{"formula": "the reaction [Al(N(CH3)2)3]2(g) + 1/2 [RhCl3]2(g) → RhAl(s) + AlCl3(g) + 6 CH3NCH2(g) + 3 H2(g)", "xc": "rev-vdW-DF2", "remark": "this method missed its lab check, putting depositions too far uphill", "reaction energy (electronic) [eV]": 3.75, "reaction free energy ΔG(T = 200 °C, pi = 1 bar for each gas) [eV]": -3.63, "reaction free energy ΔG(T = 300 °C, pi = 1 bar for each gas) [eV]": -4.93, "reaction free energy ΔG(T = 400 °C, pi = 1 bar for each gas) [eV]": -6.23}
{"formula": "Si(100)(2×1) with 0.5 ML NH2 and 0.5 ML H paired on each dimer, with NH2 confined to one side of the row", "case": "surface Si atom (bonded to N and Si, and to F and Cl of the adsorbate; 0.5 Å above the adsorbate-free surface's top heavy atom) beside reacted ClF3 (split into Cl (on Si) and 3 × F (on Si)), coverage 0.85 per nm²", "xc": "r²SCAN ΔSCF on r²SCAN+rVV10 geometries", "remark": "other products may be lower", "binding energy Eb of the silicon 2p3/2 level with respect to the vacuum level of the surface without adsorbates (calibrated to one measured line) [eV]": 106.36, "Si 2p3/2 core-level shift with respect to the substrate line [eV]": 3.11, "initial-state part of BE(Si 2p3/2) − BE(substrate Si 2p3/2) [eV]": 1.69, "final-state term of ΔEB(Si 2p3/2) relative to the substrate peak [eV]": 1.42}
{"formula": "reaction Ru(cyclo[CH2CHCHCHCHCH])(cymene)* → Ru(cymene)* + cyclo[CH2CHCHCHCHCH]* on Ru(0001)", "case": "cymene: p-cymene", "xc": "rev-vdW-DF2", "remark": "this method puts whole depositions too far uphill", "energy of reaction with all species adsorbed separately [eV]": -0.69}
{"formula": "InN (indium(III) nitride)", "case": "point defect Al_In, neutral, 1e20 defects/cm³, 300 K, relaxation-time approximation", "xc": "r²SCAN + T-matrix and Boltzmann transport", "remark": "this method missed its lab check", "ν at 50% cumulative κL [THz]": 1.7, "phonon mean free path Λ corresponding to a normalized cumulative thermal conductivity of 50% [nm]": 370}